K2FeVS4 (Fddd) by r²SCAN+rVV10 -> volume per atom 24 Å3/atom
Sc6RhCu2 (Immm) by r2SCAN meta-GGA -> volume per atom 20 Å3/atom